Within r²SCAN, BaSiBO4F (Cc) is found to have a density of 4.42 g/cm³, an energy above competing phases of 44 meV/atom and a cohesive energy of 6.32 eV/atom.
tetragonal ZnInS2Cl (I-4, tetragonal) was studied in HSE, where its theoretical band gap equals 3.02 eV.
Within r²SCAN, the triclinic Na2S2O7(010) surface (P-1, triclinic) is found to have a surface energy of 0.20 J/m2.
Within r²SCAN, orthorhombic Be9Zn3As4Te6 (C222, orthorhombic) is found to have a density of 5.06 g/cm³, an energy above competing phases of 66 meV/atom and a cohesive energy of 3.19 eV/atom.
tetragonal Ca4WSb4O13 (P4/m, tetragonal) was studied in HSE, where its theoretical band gap equals 2.04 eV.
monoclinic W2Os3Ir3 (P2_1/m, monoclinic) was studied in GGA-PBEsol, where its density equals 21.97 g/cm³, its energy above competing phases equals 125 meV/atom and its states at Fermi level equals 0.61 per eV per atom.
Within r²SCAN, chalcopyrite GaAlP2 is found to have a net moment of 0.00 μB/atom.
Within r²SCAN+D4, Pt2GaGeSe8 (C2/m) (remark: the magnetic order is undecided) is found to have a largest atomic moment of 0.26 μB, a magnetisation of 0.03 T, a size of the spin polarisation at Fermi level of 52 % and a lead of parallel spins over the best other order of -1 meV per magnetic atom.
Within r²SCAN, cubic Cu24Al7Sn (Pm-3m, cubic) is found to have a bulk modulus of 148 GPa.
orthorhombic CaLaYO4 (Pnma, orthorhombic) was studied in r²SCAN, where its energy of formation equals -3.57 eV/atom.
orthorhombic Th4TiN5 (Immm, orthorhombic) was studied in r²SCAN, where its volume equals 16.0 Å³/atom.
Within r²SCANh, monoclinic Ba7AgNb16O48 (Pm, monoclinic) is found to have a volume of 13.7 Å³/atom.
monoclinic Cs2LuYSi2S8 (C2, monoclinic) was studied in r²SCAN, where its shear modulus equals 9 GPa and its Young's modulus equals 24 GPa.
Within r²SCAN+rVV10, the trigonal TlGa11Sb12(01-12) surface (P3m1, trigonal) is found to have a surface energy of 0.65 J/m2.
An interstitial H atom (H(i)) in tetragonal HgZn2BeTe4 (P-4m2, tetragonal) was studied in the study of a defect (r²SCAN+rVV10, against HSE06's band edges), where its defect's formation energy in mid-gap, under the growth that favours it equals 1.67 eV.
TcAl (Pm-3m) (no spin) was studied in r²SCAN, where its volume equals 13.9 Å³/atom.